First-principles data

AlInLi₂Se₄ (space group I4̄) by WC (remark: without LO-TO splitting) => top optical phonon 375 cm-1
Ba2AgP (space group R-3m) by PBEsol (remark: without LO-TO splitting) => top optical phonon 198 cm-1